Calculated properties

* gaseous Te(NMe2)⁺, singlet, cation of: (dimethylamido)tellurium: ωB97X-D3(BJ) q_Hirshfeld(Te) 0.61 e, net Hirshfeld charge on the dimethylamide ligand 0.39 e
* gaseous TeF6⁻, doublet, anion of: tellurium hexafluoride: ωB97X-D3(BJ) q_Hirshfeld(Te) 0.73 e, Hirshfeld charge on each F atom -0.29 e, Hirshfeld spin density on Te 0.24, Hirshfeld spin population per F atom 0.13